4H-SiC, titanium–magnesium complex (Ti<sub>Si</sub>–Mg<sub>Si</sub>), Si_h–Si_k site pair, M(q = +1) = 3 μ_B, M(q = 0) = 2 μ_B; DD-r2SCAN (remark: the spin is unsure; the pair isn't bound at some charges; such values missed their lab check); emission width at 0 K (electron capture at charge +1): 0.30 eV
monoclinic HfO<sub>2</sub>, lithium–titanium complex (Li<sub>i</sub>–Ti<sub>Hf</sub>), spin state with total moment 1 μB for defect charge 0 and 2 μB for defect charge -1; DD-r2SCAN (remark: the host also self-traps holes; such values missed their lab check); emission width at 0 K (hole capture at charge -1): 0.55 eV